1. bare Ru(0001) surface, trihydrido(trimethylamine)aluminium adsorbed on a full inhibitor layer of butanethiol (bound by BuSH → C4H9S* + ½ H2; 5.7 per nm²), 1.57 nm² cell: r2SCAN+rVV10 shortest distance from the molecule's Al to an inhibitor's H 3.06 Å, height of the precursor's Al above the undisturbed layer's top heavy atom 2.1 Å, net Bader charge of the adsorbed molecule 0.03 e
2. bare W(110) surface, trimethylaluminium adsorbed on a full inhibitor layer of butanethiol (bound by BuSH → C4H9S* + ½ H2; 6.1 per nm²), less one molecule per cell,, 1.48 nm² cell: r2SCAN+rVV10 (remark: the reference layer relaxed to a lower form) shortest distance from the molecule's Al to an inhibitor's H 2.41 Å, height of the precursor's Al above the undisturbed layer's top heavy atom 1.7 Å, net Bader charge of the adsorbed molecule 0.01 e
3. bare Mo(110) surface, AlCl3 adsorbed on a full inhibitor layer of butanethiol (bound by BuSH → C4H9S* + ½ H2; 5.9 per nm²), less one molecule per cell,, 1.54 nm² cell: r2SCAN+rVV10 (remark: it binds more strongly between the inhibitors) shortest distance from the molecule's Al to an inhibitor's H 2.02 Å, height of the precursor's Al above the undisturbed layer's top heavy atom 1.6 Å, net Bader charge of the adsorbed molecule 0.01 e